DFT results

| Formula | Case | Method | Remark | Transition-state energy relative to an isolated neutral dangling bond, gas-phase H₂ and a hole at the valence-band maximum of GaN [eV] |
|---|---|---|---|---|
| near-interface N dangling bond back-bonded to three Ga for Si₃N₄ on polar GaN faces | 1.0 Å into the GaN from interface 2, the N face, (000-1), of GaN against Si3N4, total charge +1, reaction: N-H + H on an anion → bare N + H2 | DFT-r2SCAN | one path at one site in one model; the bonds that change differ from those named; a doubtful saddle; no saddle lies above both ends; more than one step, with one saddle converged; a lower spin state wasn't relaxed; not checked against measurements | -0.35 |